At the r2SCAN+rVV10 level, the (001) surface of Ti3Nb2N5 (space group Immm) (15.2 Å film) (remark: doubtful: it includes the strain energy of another functional's geometry) shows a specific surface energy of 2.99 J/m².